Computed values

Formula & Space group & Case & Theory & Average DOS within approximately ±0.4 eV of the Fermi level [states/eV per atom] \\
\hline
orthorhombic Si₂Ta₃Zr & Pmc2₁, orthorhombic & +3% biaxial strain in the (001) plane & r²SCAN & 0.556 \\
orthorhombic AuCu₃O₈ & Amm2, orthorhombic & - & PBE+D3(BJ) & 0.558 \\
Cd2Bi2O7 & Fd-3m & - & PBE & 0.120 \\
orthorhombic C₂NbTa & Ama2, orthorhombic & - & r²SCAN & 0.703 \\